Computed values

With r2SCAN+rVV10, we obtain for CoMo [Pmma, #51] a N(E) within ~0.4 eV of EF of 0.914 states/eV per atom.

With DFT (PBEsol), we obtain for Ga₇Fe₅ [I4mm, #107] (at the lattice parameters of Fe₅Sn₇) a N(E) within ~0.4 eV of EF of 0.691 states/eV per atom, a spin polarization near EF of -34.28 % and a highest spin moment of any atom of 2.253 μ_B.

Calculations on In₇MgCaSr [P4̄m2, #115] with r2SCAN meta-GGA yield a N(E) within ~0.4 eV of EF of 0.284 states/eV per atom.

Calculations on ordered V₃Te₀.₅Se₀.₅ [P3, #143] (at p = 6 GPa) with vdW-DF3-opt2 yield a N(E) within ~0.4 eV of EF of 0.627 states/eV per atom.

With optB88-vdW, we obtain for hexagonal NiMg₂ (+1.5% shear deformation between [112̄0] and [11̄00]) a N(E) within ~0.4 eV of EF of 0.492 states/eV per atom.

With r2SCAN meta-GGA, we obtain for Zr2Ti2Fe2As3 [Imm2] a N(E) within ~0.4 eV of EF of 0.602 states/eV per atom, a spin polarization near EF of -29.41 %, a highest spin moment of any atom of 2.379 μ_B and an energy difference ΔE with respect to the Amm2 ordered configuration of -89.79 meV per atom.

With r2SCAN meta-GGA, we obtain for VZr₂HfN₄ [C2, #5] (FM spin arrangement) a N(E) within ~0.4 eV of EF of 0.296 states/eV per atom, a spin polarization near EF of 7.08 % and a highest spin moment of any atom of 1.972 μ_B.

Calculations on In₅MgO₈ [F4̄3m, #216] with HSE06 hybrid DFT yield a N(E) within ~0.4 eV of EF of 0.069 states/eV per atom.

With DFT (PBEsol), we obtain for Cu₄Ni₈Nb₃Ta [Fmm2, #42] (at p = 5 GPa) a N(E) within ~0.4 eV of EF of 0.606 states/eV per atom.

With r2SCAN meta-GGA, we obtain for Pd₁₅Pt [P6̄m2, #187] a N(E) within ~0.4 eV of EF of 1.851 states/eV per atom.

With rVV10, we obtain for TaPd₃TeSe₇ [Pm, #6] (uniaxial [001] strain of -2.4%) a N(E) within ~0.4 eV of EF of 0.468 states/eV per atom, an E_strained − E_unstrained of 2.382 meV per atom and a σ_uniaxial (tensile > 0) of -1.454 GPa.

With HSE06 hybrid DFT, we obtain for IrMnLaP₂ [F222, #22] a N(E) within ~0.4 eV of EF of 0.394 states/eV per atom.

Calculations on Hf2ZrTiSe8 [P2] (-1.6% biaxial strain in the (100) plane) with rev-vdW-DF2 yield a N(E) within ~0.4 eV of EF of 0.237 states/eV per atom, an E_strained − E_unstrained of 5.190 meV per atom and a mean in-plane stress σ∥ (positive = tensile) of -2.037 GPa.

With r2SCAN+D3(BJ), we obtain for ordered NbSn₁.₅Ge₀.₅ [Fdd2, #43] a N(E) within ~0.4 eV of EF of 0.488 states/eV per atom.

With DFT (PBEsol), we obtain for Cu3SbS4 [Amm2] (Ima2 order) (remark: doubtful: a label or description may not fit the structure that was computed) a N(E) within ~0.4 eV of EF of 0.504 states/eV per atom and an energy difference ΔE with respect to the P4̄3m ordered configuration of 38.49 meV per atom.

Calculations on RhPd₃La₄ [Cm, #8] (ordered variant in Cm) with r2SCAN meta-GGA yield a N(E) within ~0.4 eV of EF of 0.662 states/eV per atom.